First-principles data

Crystal & Space group & System & Method & Remark & Result \\
\hline
NiAg₂CuO₄ & P2/m, No. 10 & Pt_Ni center, site fraction 1/4 & DFT-r2SCAN & doubtful: the cell isn't fully relaxed & electronic DOS in a window of about ±0.4 eV centered on the Fermi energy 0.267 states/eV per atom; spin polarisation in the vicinity of the Fermi level -4.65 %; cell spin magnetic moment 10.58 μ_B; highest spin magnetic moment among all atomic sites 1.429 μ_B \\
HfIrCu₄ & F4̄3m, No. 216 & neutral Hᵢ center, 24-atom supercell & SG4 & - & electronic DOS in a window of about ±0.4 eV centered on the Fermi energy 0.551 states/eV per atom \\